{"formula": "isolated Ag adatom on Cl-terminated Si(100)-(2×1) (one Cl per dimer atom)", "xc": "transition-state theory on HSE06//r2SCAN+rVV10 with r2SCAN+rVV10's prefactor", "remark": "the same calculation in r2SCAN+rVV10 missed its lab check on barriers; may depend on the cell and k-mesh", "rate per path of hopping in the second easiest direction (25 °C) [s⁻¹]": 630, "rate per path of hopping in the second easiest direction (100 °C) [s⁻¹]": 43000, "rate per path of hopping in the second easiest direction (250 °C) [s⁻¹]": 5.2e+06, "rate per path of hopping in the second easiest direction (400 °C) [s⁻¹]": 7.5e+07}